Computed values

| Formula | Symmetry | Case | Functional | Remark | Formation energy E_f [eV] |
|---|---|---|---|---|---|
| InCu4Sb | F-43m, No. 216 | neutral In_Cu center, 24-atom simulation cell, with respect to the elemental phases | r2SCAN | doubtful | 0.27 |
| Al6CoRu5 | P4/mmm, No. 123 | neutral V_Ru center (site 3 of 3), 24-atom simulation cell, with respect to the elemental phases | r2SCAN | - | 1.46 |
| Ag4CuIn | P3m1 | neutral Ag vacancy (site 4 of 4), 24-atom cell, from the pure elements | PBEsol | - | 1.07 |
| In4As3Sb | P1 | neutral In vacancy (site 5 of 5), 32-atom cell, from the pure elements | MS0 | doubtful: it includes the strain energy of another functional's geometry | 3.58 |
| AlCuSeTe | I212121, No. 24 | neutral V_Te center, 32-atom simulation cell, with respect to the elemental phases | r2SCAN+SOC | doubtful: it includes the strain energy of another functional's geometry | 3.06 |
| Zr3Hf4N7 | C2/m, No. 12 | neutral Zr_Hf center (site 2 of 2), 42-atom simulation cell, with respect to the elemental phases | r2SCAN | - | -0.08 |
| Cr2CaB6 | Immm, No. 71 | neutral Ca_Cr center, 27-atom simulation cell, with respect to the elemental phases | LDA | doubtful: it includes the strain energy of another functional's geometry | 4.67 |
| AgMo7 | P4/mmm, No. 123 | neutral V_Mo center (site 2 of 3), 32-atom cell, Mo-rich growth conditions | PET-OMat-S (machine-learned potential) | - | 2.66 |
| Ga4CoBa | Pmma, No. 51 | neutral V_Ga center (7-fold site), 24-atom simulation cell, with respect to the elemental phases | HSE06 | doubtful: it includes the strain energy of another functional's geometry | 1.45 |
| Al4Nb2Y | I4/mmm, No. 139 | neutral Al_Nb center, 28-atom simulation cell, with respect to the elemental phases | PET-MAD-S 1.6 (machine-learned potential) | - | 0.33 |
| Pt6CrY | P4/mmm, No. 123 | neutral V_Pt center (next to 4 Cr and 8 Pt), 32-atom simulation cell, with respect to the elemental phases | PBEsol | - | 2.01 |
| Hf6Zr2C3N5 | Cm | neutral C vacancy (site 3 of 3), 48-atom cell, from the pure elements | HSE06 | doubtful: it includes the strain energy of another functional's geometry | 1.78 |